Simulation summary

Cu4Ag3 in R-3m | WC (remark: doubtful: it includes the strain energy of another functional's geometry) | formation energy 0.1 eV/atom
Sn3Pt2RhLa3 (10-10) surface in P-62m, d_slab = 13.1 Å | HSE06 (remark: doubtful: it includes the strain energy of another functional's geometry) | surface energy 1.2 J/m2
Be4B (100) surface in P4/nmm, d_slab = 8.3 Å | PBEsol | density of states within about 0.2 eV of the Fermi level 0.178 states/eV per atom
ordered LaP0.8Sb0.2 in C2/m, neutral La vacancy (next to 5 P and 1 Sb), supercell size: 30 atoms | HSE06 | density of states within about 0.4 eV of the Fermi level 0.377 states/eV per atom